{"formula": "hydroxylated anatase TiO2(001), with 4.7 terminal OH per nm²", "case": "surface Ti atom (bonded to 6 O; 1.5 Å below the adsorbate-free surface's top heavy atom) beside intact adsorbed Hf(NMe2)4, coverage 0.78 per nm²", "xc": "r²SCAN on r²SCAN+rVV10 geometries", "remark": "the real surface's full reconstruction is left out; at best metastable, as a reacted form is lower; less sure, as electrons probably drifted into a level that the hole pulls down", "Bader charge on Ti in the core-hole state, including the charge of the hole [e]": 2.09}